* orthorhombic ZrHf₅Sc₂N₂ (space group No. 38): DFT-PBEsol formation energy -0.81 eV/atom
* Mo3S4Se2 (space group Cm): PET-OMAD-S+D3(BJ) (machine-learned potential) formation energy -0.96 eV/atom
* monoclinic In₂SbAs (space group No. 8), (010) surface plane, t_film = 13.4 Å: DFT-r2SCAN electron affinity 4.03 eV
* monoclinic GeSi₂ (space group No. 12), (001) surface plane, slab thickness 10.1 Å, H-passivated: DFT-PBE surface energy relative to the bulk and H2 molecules 0.343 J/m²
* rhombohedral Al₂GaIn₂P₅ (space group No. 160), (112̄0) surface plane, t_film = 6.0 Å: r²SCAN0+D4 ionization potential 6.39 eV
* trigonal Cd₂PI (space group No. 156), (112̄0) surface plane, t_film = 4.3 Å: DFT-PBEsol surface energy 0.22 J/m2
* tetragonal Al₂NiRu (space group No. 123), (110) surface plane, t_film = 4.2 Å: DFT-PBE work function 4.75 eV
* rhombohedral Ge₇Si₃ (space group No. 160), neutral germanium vacancy (site 5 of 7), Ge-rich environment, 40 atoms per supercell: SCAN (remark: doubtful: it includes the strain energy of another functional's geometry) formation energy 2.86 eV